* TlYSn2Cl8 in P-1: r2SCAN+rVV10 electric field gradient Vzz at Tl -9.79 ×10²¹ V/m², quadrupole asymmetry parameter for thallium 0.57, electric field gradient Vzz at Y -3.34 ×10²¹ V/m², quadrupole asymmetry parameter for yttrium 0.37, electric field gradient Vzz at Sn -14.3 ×10²¹ V/m², quadrupole asymmetry parameter for tin 0.18